DFT results

Task: estimate the r²SCAN result for the (001) surface of NbPt (Pmmn).
Answer: electron work function 3.75 eV